With DFT (r2SCAN), we obtain for the (11-20) surface of Cd<sub>4</sub>SnS<sub>3</sub>Te<sub>2</sub> (space group R3m, rhombohedral) (slab thickness = 8.3 Å) a ⟨d<sub>NN</sub>⟩ of 2.562 angstrom, a height difference between the highest and lowest nuclei in the film of 9.843 angstrom and a minimum interatomic distance of 2.453 angstrom.